DFT results

Sr4HfO6 in R-3c, electrons | HSE06 + spin-orbit coupling | Seebeck coefficient at 900 K and a carrier concentration of 1e+18 cm⁻³ -774 uV/K | Seebeck coefficient at 900 K and a carrier concentration of 1e+19 cm⁻³ -576 uV/K | Seebeck coefficient at 900 K and a carrier concentration of 1e+20 cm⁻³ -377 uV/K | Seebeck coefficient at 900 K and a carrier concentration of 1e+21 cm⁻³ -172 uV/K
LaTiAsO2 in Cmcm, #63, conduction electrons | HSE06 + spin-orbit coupling | Seebeck coefficient at 900 K and a carrier concentration of 1e+18 cm⁻³ -9 uV/K | Seebeck coefficient at 900 K and a carrier concentration of 1e+19 cm⁻³ -37 uV/K | Seebeck coefficient at 900 K and a carrier concentration of 1e+20 cm⁻³ -141 uV/K | Seebeck coefficient at 900 K and a carrier concentration of 1e+21 cm⁻³ -59 uV/K
MgAl2GeN4 in I-42m, #121, conduction electrons | HSE06 + spin-orbit coupling | Seebeck coefficient at 900 K and a carrier concentration of 1e+18 cm⁻³ -625 uV/K | Seebeck coefficient at 900 K and a carrier concentration of 1e+19 cm⁻³ -428 uV/K | Seebeck coefficient at 900 K and a carrier concentration of 1e+20 cm⁻³ -238 uV/K | Seebeck coefficient at 900 K and a carrier concentration of 1e+21 cm⁻³ -87 uV/K
Rb7Au5O2 in Immm, #71, free holes | r2SCAN + spin-orbit coupling (remark: The undoped crystal's own electrons and holes change the coefficient by 10 μV/K or more up to 10¹⁸ per cm³ at 600 K and up to 10²⁰ at 900 K, and the second set's often at heavier doping and lower temperature too. Those values, of which some even have their sign reversed, hang on the gap, and on giving electrons and holes the same relaxation time. r2SCAN usually makes a gap too narrow) | Seebeck coefficient at 900 K and a carrier concentration of 1e+18 cm⁻³ -430 uV/K | Seebeck coefficient at 900 K and a carrier concentration of 1e+19 cm⁻³ -101 uV/K | Seebeck coefficient at 900 K and a carrier concentration of 1e+20 cm⁻³ 306 uV/K | Seebeck coefficient at 900 K and a carrier concentration of 1e+21 cm⁻³ 115 uV/K
Y3BiO6 in Cmc2_1, #36, conduction electrons | HSE06 + spin-orbit coupling | Seebeck coefficient at 900 K and a carrier concentration of 1e+18 cm⁻³ -648 uV/K | Seebeck coefficient at 900 K and a carrier concentration of 1e+19 cm⁻³ -450 uV/K | Seebeck coefficient at 900 K and a carrier concentration of 1e+20 cm⁻³ -257 uV/K | Seebeck coefficient at 900 K and a carrier concentration of 1e+21 cm⁻³ -93 uV/K
Cs2NaTbCl6 in Fm-3m, electrons | r2SCAN + spin-orbit coupling | Seebeck coefficient at 900 K and a carrier concentration of 1e+18 cm⁻³ -774 uV/K | Seebeck coefficient at 900 K and a carrier concentration of 1e+19 cm⁻³ -576 uV/K | Seebeck coefficient at 900 K and a carrier concentration of 1e+20 cm⁻³ -379 uV/K | Seebeck coefficient at 900 K and a carrier concentration of 1e+21 cm⁻³ -188 uV/K
scheelite HfGeO4, free holes | HSE06 + spin-orbit coupling | Seebeck coefficient at 900 K and a carrier concentration of 1e+18 cm⁻³ 873 uV/K | Seebeck coefficient at 900 K and a carrier concentration of 1e+19 cm⁻³ 674 uV/K | Seebeck coefficient at 900 K and a carrier concentration of 1e+20 cm⁻³ 476 uV/K | Seebeck coefficient at 900 K and a carrier concentration of 1e+21 cm⁻³ 279 uV/K
Cs2Ni3Se4 in Fmmm, electrons | HSE06 + spin-orbit coupling | Seebeck coefficient at 900 K and a carrier concentration of 1e+18 cm⁻³ -753 uV/K | Seebeck coefficient at 900 K and a carrier concentration of 1e+19 cm⁻³ -555 uV/K | Seebeck coefficient at 900 K and a carrier concentration of 1e+20 cm⁻³ -357 uV/K | Seebeck coefficient at 900 K and a carrier concentration of 1e+21 cm⁻³ -161 uV/K
TeO2 in Pmc2_1, #26, conduction electrons | HSE06 + spin-orbit coupling | Seebeck coefficient at 900 K and a carrier concentration of 1e+18 cm⁻³ -750 uV/K | Seebeck coefficient at 900 K and a carrier concentration of 1e+19 cm⁻³ -552 uV/K | Seebeck coefficient at 900 K and a carrier concentration of 1e+20 cm⁻³ -355 uV/K | Seebeck coefficient at 900 K and a carrier concentration of 1e+21 cm⁻³ -170 uV/K
MgGaAlSe4 in I-4, #82, conduction electrons | r2SCAN + spin-orbit coupling | Seebeck coefficient at 900 K and a carrier concentration of 1e+18 cm⁻³ -520 uV/K | Seebeck coefficient at 900 K and a carrier concentration of 1e+19 cm⁻³ -329 uV/K | Seebeck coefficient at 900 K and a carrier concentration of 1e+20 cm⁻³ -185 uV/K | Seebeck coefficient at 900 K and a carrier concentration of 1e+21 cm⁻³ -100 uV/K
Ba2Y2O5 in P4/mmm, #123, conduction electrons | HSE06 + spin-orbit coupling | Seebeck coefficient at 900 K and a carrier concentration of 1e+18 cm⁻³ -599 uV/K | Seebeck coefficient at 900 K and a carrier concentration of 1e+19 cm⁻³ -401 uV/K | Seebeck coefficient at 900 K and a carrier concentration of 1e+20 cm⁻³ -212 uV/K | Seebeck coefficient at 900 K and a carrier concentration of 1e+21 cm⁻³ -78 uV/K
ordered Ga0.5Al1.5O3 in P-1, #2, conduction electrons | HSE06 + spin-orbit coupling | Seebeck coefficient at 900 K and a carrier concentration of 1e+18 cm⁻³ -510 uV/K | Seebeck coefficient at 900 K and a carrier concentration of 1e+19 cm⁻³ -314 uV/K | Seebeck coefficient at 900 K and a carrier concentration of 1e+20 cm⁻³ -137 uV/K
Sc3AlO6 in R-3, #148, conduction electrons | r2SCAN + spin-orbit coupling | Seebeck coefficient at 900 K and a carrier concentration of 1e+18 cm⁻³ -839 uV/K | Seebeck coefficient at 900 K and a carrier concentration of 1e+19 cm⁻³ -640 uV/K | Seebeck coefficient at 900 K and a carrier concentration of 1e+20 cm⁻³ -442 uV/K | Seebeck coefficient at 900 K and a carrier concentration of 1e+21 cm⁻³ -249 uV/K
C40 CrSi2 in P6222, electrons | r2SCAN + spin-orbit coupling (remark: The undoped crystal's own electrons and holes change the coefficient by 10 μV/K or more up to 10¹⁹ per cm³ at 600 K and up to 10²⁰ at 900 K, and the second set's often at heavier doping and lower temperature too. Those values, of which some even have their sign reversed, hang on the gap, and on giving electrons and holes the same relaxation time. HSE06 gives these bands a gap of 1.37 eV) | Seebeck coefficient at 900 K and a carrier concentration of 1e+18 cm⁻³ 73 uV/K | Seebeck coefficient at 900 K and a carrier concentration of 1e+19 cm⁻³ -24 uV/K | Seebeck coefficient at 900 K and a carrier concentration of 1e+20 cm⁻³ -337 uV/K | Seebeck coefficient at 900 K and a carrier concentration of 1e+21 cm⁻³ -214 uV/K
NaNdSe2 in R-3m, #166, free holes | HSE06 | Seebeck coefficient at 900 K and a carrier concentration of 1e+18 cm⁻³ 747 uV/K | Seebeck coefficient at 900 K and a carrier concentration of 1e+19 cm⁻³ 548 uV/K | Seebeck coefficient at 900 K and a carrier concentration of 1e+20 cm⁻³ 351 uV/K | Seebeck coefficient at 900 K and a carrier concentration of 1e+21 cm⁻³ 164 uV/K
Hg3CdS4 in I-42m, electrons | HSE06 + spin-orbit coupling | Seebeck coefficient at 900 K and a carrier concentration of 1e+18 cm⁻³ -332 uV/K | Seebeck coefficient at 900 K and a carrier concentration of 1e+19 cm⁻³ -164 uV/K
AuAlS2 in P6_3/mmc, #194, conduction electrons | r2SCAN + spin-orbit coupling | Seebeck coefficient at 900 K and a carrier concentration of 1e+18 cm⁻³ -584 uV/K | Seebeck coefficient at 900 K and a carrier concentration of 1e+19 cm⁻³ -387 uV/K | Seebeck coefficient at 900 K and a carrier concentration of 1e+20 cm⁻³ -199 uV/K | Seebeck coefficient at 900 K and a carrier concentration of 1e+21 cm⁻³ -68 uV/K
ordered Mg0.5Cd0.5S in P-4m2, #115, free holes | r2SCAN + spin-orbit coupling | Seebeck coefficient at 900 K and a carrier concentration of 1e+18 cm⁻³ 793 uV/K | Seebeck coefficient at 900 K and a carrier concentration of 1e+19 cm⁻³ 595 uV/K | Seebeck coefficient at 900 K and a carrier concentration of 1e+20 cm⁻³ 398 uV/K | Seebeck coefficient at 900 K and a carrier concentration of 1e+21 cm⁻³ 213 uV/K
Al4CON2 in I-42m, #121, conduction electrons | r2SCAN + spin-orbit coupling | Seebeck coefficient at 900 K and a carrier concentration of 1e+18 cm⁻³ -525 uV/K | Seebeck coefficient at 900 K and a carrier concentration of 1e+19 cm⁻³ -329 uV/K | Seebeck coefficient at 900 K and a carrier concentration of 1e+20 cm⁻³ -151 uV/K
CaIn2F8 in C2/m, #12, conduction electrons | r2SCAN + spin-orbit coupling | Seebeck coefficient at 900 K and a carrier concentration of 1e+18 cm⁻³ -568 uV/K | Seebeck coefficient at 900 K and a carrier concentration of 1e+19 cm⁻³ -371 uV/K | Seebeck coefficient at 900 K and a carrier concentration of 1e+20 cm⁻³ -184 uV/K
PbZnF6 in R-3, #148, conduction electrons | r2SCAN + spin-orbit coupling | Seebeck coefficient at 900 K and a carrier concentration of 1e+18 cm⁻³ -584 uV/K | Seebeck coefficient at 900 K and a carrier concentration of 1e+19 cm⁻³ -387 uV/K | Seebeck coefficient at 900 K and a carrier concentration of 1e+20 cm⁻³ -199 uV/K | Seebeck coefficient at 900 K and a carrier concentration of 1e+21 cm⁻³ -63 uV/K
MgB4 in Pnma, #62, free holes | r2SCAN + spin-orbit coupling (remark: The undoped crystal's own electrons and holes change the coefficient by 10 μV/K or more up to 10¹⁸ per cm³ at 600 K and up to 10¹⁹ at 900 K, and the second set's often at heavier doping and lower temperature too. Those values hang on the gap, and on giving electrons and holes the same relaxation time. r2SCAN usually makes a gap too narrow. HSE06 gives these bands a gap of 0.67 eV) | Seebeck coefficient at 900 K and a carrier concentration of 1e+18 cm⁻³ 60 uV/K | Seebeck coefficient at 900 K and a carrier concentration of 1e+19 cm⁻³ 199 uV/K | Seebeck coefficient at 900 K and a carrier concentration of 1e+20 cm⁻³ 129 uV/K
Zn2(AsO4)(OH) in P-1, #2, free holes | r2SCAN + spin-orbit coupling | Seebeck coefficient at 900 K and a carrier concentration of 1e+18 cm⁻³ 815 uV/K | Seebeck coefficient at 900 K and a carrier concentration of 1e+19 cm⁻³ 617 uV/K | Seebeck coefficient at 900 K and a carrier concentration of 1e+20 cm⁻³ 418 uV/K | Seebeck coefficient at 900 K and a carrier concentration of 1e+21 cm⁻³ 220 uV/K
AgCd2AlS4 in I-42m, #121, conduction electrons | r2SCAN + spin-orbit coupling | Seebeck coefficient at 900 K and a carrier concentration of 1e+18 cm⁻³ -439 uV/K | Seebeck coefficient at 900 K and a carrier concentration of 1e+19 cm⁻³ -247 uV/K | Seebeck coefficient at 900 K and a carrier concentration of 1e+20 cm⁻³ -93 uV/K